Calculated properties

Pb3Sn2S3Se2 (space group Cm), neutral missing selenium atom (next to 6 Pb), 30-atom cell, from the pure elements
functional: PBEsol
defect formation energy: 2.04 eV

Rh5Pt (space group P-62m), neutral missing rhodium atom (next to 2 Pt and 10 Rh), 36-atom cell, Rh-rich
functional: r2SCAN
defect formation energy: 1.33 eV

MgCdZnSe3 (space group P3m1), neutral missing magnesium atom (site 2 of 2), 48-atom cell, from the pure elements
functional: PBEsol
defect formation energy: 4.65 eV

Ta5W2VC8 (space group Cm), neutral missing carbon atom (next to 6 Ta), 48-atom cell, from the pure elements
functional: r2SCAN+SOC
defect formation energy: 0.61 eV

TiPd5Si (space group P4/mmm), neutral palladium-on-titanium antisite defect, 28-atom cell, from the pure elements
functional: MACE-MPA-0 (machine-learned potential)
defect formation energy: 2.27 eV

NaTaOCl4, neutral missing sodium atom in a sheet, 28-atom cell, from the pure elements
functional: PBEsol
defect formation energy: 4.50 eV

TiWCo4 (space group P-6m2), neutral missing cobalt atom (site 2 of 3), 36-atom cell, from the pure elements
functional: MACE-MPA-0 (machine-learned potential)
defect formation energy: 1.70 eV

ordered Sb2S0.5Te2.5, neutral missing antimony atom (next to 2 S and 4 Te) in a sheet, 40-atom cell, from the pure elements
functional: PBEsol
defect formation energy: 1.55 eV

stillwellite-type PbBPO5, neutral phosphorus interstitial, 24-atom cell, from the pure elements
functional: PBEsol
defect formation energy: 4.20 eV

SrAg2Zn (space group R3m), neutral Zn vacancy, 32-atom cell, from the pure elements
functional: LDA
remark: doubtful: it includes the strain energy of another functional's geometry
defect formation energy: 1.25 eV

Cs3H2F (space group P-3m1), neutral Cs vacancy (next to 3 F and 3 H), 24-atom cell, from the pure elements
functional: r2SCAN
defect formation energy: 3.19 eV

ordered In0.25Al0.75As0.75Sb0.25 (space group C2), neutral arsenic-on-aluminum antisite defect (next to 2 As and 2 Sb), 48-atom cell, from the pure elements
functional: PBEsol
defect formation energy: 1.77 eV

HfPt2S3Se3 (space group P3m1), neutral missing selenium atom (site 1 of 3), 36-atom cell, from the pure elements
functional: r2SCAN+D3(BJ)-ATM+SOC
defect formation energy: 2.26 eV

Ni3CuAl4 (space group Im-3m), neutral O interstitial, 32-atom cell, from the pure elements
functional: vdW-DF2
remark: doubtful: it includes the strain energy of another functional's geometry
defect formation energy: -0.62 eV

Pt2NiCuAl2 (space group R3m), neutral missing copper atom, 24-atom cell, from the pure elements
functional: HSE06
remark: doubtful: it includes the strain energy of another functional's geometry
defect formation energy: 0.91 eV

TaWMoSi6 (space group I4mm), neutral missing silicon atom (next to 1 Mo, 5 Si and 4 W), 36-atom cell, from the pure elements
functional: PET-OMAD-S (machine-learned potential)
defect formation energy: 2.66 eV